Calculated properties

[DFT-PBEsol] otherwise H-covered Si(001)-2×1, band of the twist of SiH2 bonded to two Si (one mode per cell) at the reacting site before the step Cl* + H* → HCl(g) (with both atoms from the first of two neighbouring top atoms that aren't dimerised (SiH-Cl and SiH-H); each site atom also has an outer H), 2.4 nm² cell (remark: not checked against measurements): infrared intensity per cell for polarization perpendicular to the surface = 0.0 km/mol